Crystal  Symmetry  Functional  Result
Cu2AlS3  Cc  DFT (r2SCAN)  worst-axis ρ0λ 33.4 ×10⁻¹⁶ Ω m²
Cu8In3Sn  P3m1  DFT (r2SCAN)  ⟨q_Bader⟩(Cu) -0.18 e; ⟨q_Bader⟩(In) 0.40 e; ⟨q_Bader⟩(Sn) 0.22 e